DFT results

crystal, space group, functional, remark, energy of mixing from Mg2SiSe4 and Mg2SiTe4 in the I-42m structure [meV/atom]
orthorhombic Mg2SiTe2Se2, "Fmm2, #42", HSE06, doubtful: it includes the strain energy of another functional's geometry, 8.860